AM05 run on ClCsS3 in R3m, #160 (remark: doubtful) finished: hole effective mass mh* harmonically averaged over directions = 7.180 m0